Computed values

TaV2C2 [R-3m, no. 166] by r2SCAN → zz component of the Ta electric-field-gradient tensor in its principal axis system -3.29 ×10²¹ V/m², EFG asymmetry parameter η at the Ta site 0.00, magnitude of e²qQ/h at the Ta site 252 MHz, highest Ta NQR frequency 54.1 MHz, zz component of the V electric-field-gradient tensor in its principal axis system -1.36 ×10²¹ V/m², EFG asymmetry parameter η at the V site 0.00
Y3Rh4Zn [R-3m, no. 166] by r2SCAN → zz component of the Zn electric-field-gradient tensor in its principal axis system -0.92 ×10²¹ V/m², EFG asymmetry parameter η at the Zn site 0.00, magnitude of e²qQ/h at the Zn site 2.72 MHz, highest Zn NQR frequency 0.816 MHz
Ca2Cu4InGa3 [P-4m2] by r2SCAN → zz component of the Ca electric-field-gradient tensor in its principal axis system 0.68 ×10²¹ V/m², EFG asymmetry parameter η at the Ca site 0.18, magnitude of e²qQ/h at the Ca site 0.669 MHz, highest Ca NQR frequency 0.143 MHz, zz component of the In electric-field-gradient tensor in its principal axis system -7.05 ×10²¹ V/m², EFG asymmetry parameter η at the In site 0.00
La4TeSeS2 [P2/m, no. 10] by r2SCAN+rVV10 → zz component of the Te electric-field-gradient tensor in its principal axis system 1.17 ×10²¹ V/m², EFG asymmetry parameter η at the Te site 0.78, zz component of the Se electric-field-gradient tensor in its principal axis system 0.82 ×10²¹ V/m², EFG asymmetry parameter η at the Se site 0.74
MgCr3Pd12 [P4/mmm, no. 123] by r2SCAN → zz component of the Mg electric-field-gradient tensor in its principal axis system 0.08 ×10²¹ V/m², EFG asymmetry parameter η at the Mg site 0.00, magnitude of e²qQ/h at the Mg site 0.374 MHz, highest Mg NQR frequency 0.112 MHz
Y2Rh5ZnGa2 [P4/mbm, no. 127] by r2SCAN → zz component of the Y electric-field-gradient tensor in its principal axis system -5.43 ×10²¹ V/m², EFG asymmetry parameter η at the Y site 0.65, zz component of the Zn electric-field-gradient tensor in its principal axis system 0.41 ×10²¹ V/m², EFG asymmetry parameter η at the Zn site 0.00, magnitude of e²qQ/h at the Zn site 1.20 MHz, highest Zn NQR frequency 0.360 MHz
Cs2NaGeSb2 [Ibam] by r2SCAN+rVV10 → zz component of the Sb electric-field-gradient tensor in its principal axis system -28.0 ×10²¹ V/m², EFG asymmetry parameter η at the Sb site 0.49, magnitude of e²qQ/h at the Sb site 368 MHz, highest Sb NQR frequency 106 MHz
V2FePt6 [P-62m, no. 189] by r2SCAN → zz component of the V electric-field-gradient tensor in its principal axis system 2.49 ×10²¹ V/m², EFG asymmetry parameter η at the V site 0.13, magnitude of e²qQ/h at the V site 3.13 MHz, highest V NQR frequency 0.670 MHz, zz component of the Fe electric-field-gradient tensor in its principal axis system 4.25 ×10²¹ V/m², EFG asymmetry parameter η at the Fe site 0.01
V5W(PO4)6 [P1, no. 1] by r2SCAN+U → zz component of the W electric-field-gradient tensor in its principal axis system -34.8 ×10²¹ V/m², EFG asymmetry parameter η at the W site 0.02
FrCu3O2 [P-3m1] by r2SCAN → zz component of the O electric-field-gradient tensor in its principal axis system 0.76 ×10²¹ V/m², EFG asymmetry parameter η at the O site 0.00, magnitude of e²qQ/h at the O site 0.471 MHz, highest O NQR frequency 0.141 MHz
MnSbS3 [Pnma, no. 62] by r2SCAN+rVV10 → zz component of the Mn electric-field-gradient tensor in its principal axis system -0.94 ×10²¹ V/m², EFG asymmetry parameter η at the Mn site 0.32, magnitude of e²qQ/h at the Mn site 7.52 MHz, highest Mn NQR frequency 2.21 MHz, zz component of the Sb electric-field-gradient tensor in its principal axis system -20.8 ×10²¹ V/m², EFG asymmetry parameter η at the Sb site 0.22
AuSb2 [Pnnm, no. 58] by r2SCAN+rVV10 → zz component of the Sb electric-field-gradient tensor in its principal axis system 4.90 ×10²¹ V/m², EFG asymmetry parameter η at the Sb site 0.92, magnitude of e²qQ/h at the Sb site 64.3 MHz, highest Sb NQR frequency 17.2 MHz
Ho8CoGa3 [P6_3mc, no. 186] by r2SCAN → zz component of the Co electric-field-gradient tensor in its principal axis system 1.80 ×10²¹ V/m², EFG asymmetry parameter η at the Co site 0.00, magnitude of e²qQ/h at the Co site 18.3 MHz, highest Co NQR frequency 3.93 MHz, zz component of the Ga electric-field-gradient tensor in its principal axis system 3.46 ×10²¹ V/m², EFG asymmetry parameter η at the Ga site 0.67
V4Cr2Si3C3 [C2/c] by r2SCAN → zz component of the Cr electric-field-gradient tensor in its principal axis system -1.33 ×10²¹ V/m², EFG asymmetry parameter η at the Cr site 0.15, magnitude of e²qQ/h at the Cr site 4.84 MHz, highest Cr NQR frequency 2.43 MHz
Y2Ni2Rh5Zn [P4/mbm, no. 127] by r2SCAN → zz component of the Y electric-field-gradient tensor in its principal axis system -3.95 ×10²¹ V/m², EFG asymmetry parameter η at the Y site 0.22, zz component of the Ni electric-field-gradient tensor in its principal axis system 1.50 ×10²¹ V/m², EFG asymmetry parameter η at the Ni site 0.62, magnitude of e²qQ/h at the Ni site 5.88 MHz, highest Ni NQR frequency 3.13 MHz
CsRbSr2Bi2 [P4mm] by r2SCAN+rVV10 → zz component of the Cs electric-field-gradient tensor in its principal axis system 0.026 ×10²¹ V/m², EFG asymmetry parameter η at the Cs site 0.00, magnitude of e²qQ/h at the Cs site 0.0022 MHz, highest Cs NQR frequency 0.0005 MHz, zz component of the Rb electric-field-gradient tensor in its principal axis system -0.86 ×10²¹ V/m², EFG asymmetry parameter η at the Rb site 0.00
ScAg3 [Pm-3n, no. 223] by r2SCAN → zz component of the Sc electric-field-gradient tensor in its principal axis system 0.00 ×10²¹ V/m², zz component of the Ag electric-field-gradient tensor in its principal axis system -6.77 ×10²¹ V/m², EFG asymmetry parameter η at the Ag site 0.00
PaHCl6 [P-1, no. 2] by r2SCAN+rVV10 → zz component of the Pa electric-field-gradient tensor in its principal axis system 30.0 ×10²¹ V/m², EFG asymmetry parameter η at the Pa site 0.09, zz component of the H electric-field-gradient tensor in its principal axis system 0.54 ×10²¹ V/m², EFG asymmetry parameter η at the H site 0.16, magnitude of e²qQ/h at the H site 0.038 MHz, highest H NQR frequency 0.030 MHz
Ca2NbPt3Si4 [P-4m2, no. 115] by r2SCAN → zz component of the Ca electric-field-gradient tensor in its principal axis system 0.85 ×10²¹ V/m², EFG asymmetry parameter η at the Ca site 0.64, magnitude of e²qQ/h at the Ca site 0.839 MHz, highest Ca NQR frequency 0.172 MHz, zz component of the Nb electric-field-gradient tensor in its principal axis system 2.36 ×10²¹ V/m², EFG asymmetry parameter η at the Nb site 0.00
YMn2Ga2C [P4/mmm] by r2SCAN → zz component of the Y electric-field-gradient tensor in its principal axis system -1.76 ×10²¹ V/m², EFG asymmetry parameter η at the Y site 0.00, zz component of the Mn electric-field-gradient tensor in its principal axis system -7.34 ×10²¹ V/m², EFG asymmetry parameter η at the Mn site 0.26, magnitude of e²qQ/h at the Mn site 58.6 MHz, highest Mn NQR frequency 17.3 MHz
WRuP [Pnma, no. 62] by r2SCAN → zz component of the W electric-field-gradient tensor in its principal axis system -16.4 ×10²¹ V/m², EFG asymmetry parameter η at the W site 0.28, zz component of the Ru electric-field-gradient tensor in its principal axis system -2.76 ×10²¹ V/m², EFG asymmetry parameter η at the Ru site 0.66, magnitude of e²qQ/h at the Ru site 30.7 MHz, highest Ru NQR frequency 8.58 MHz
MoRh2Pd [Pmmn, no. 59] by r2SCAN → zz component of the Pd electric-field-gradient tensor in its principal axis system 3.12 ×10²¹ V/m², EFG asymmetry parameter η at the Pd site 0.65, magnitude of e²qQ/h at the Pd site 49.8 MHz, highest Pd NQR frequency 13.9 MHz
LaY2Bi3 [Immm, no. 71] by r2SCAN+rVV10 → zz component of the La electric-field-gradient tensor in its principal axis system -2.29 ×10²¹ V/m², EFG asymmetry parameter η at the La site 0.25, magnitude of e²qQ/h at the La site 11.4 MHz, highest La NQR frequency 2.43 MHz, zz component of the Y electric-field-gradient tensor in its principal axis system 1.12 ×10²¹ V/m², EFG asymmetry parameter η at the Y site 0.07
Ca7Cd3N2 [Cmmm] by r2SCAN → zz component of the N electric-field-gradient tensor in its principal axis system 0.10 ×10²¹ V/m², EFG asymmetry parameter η at the N site 0.88, magnitude of e²qQ/h at the N site 0.051 MHz, highest N NQR frequency 0.050 MHz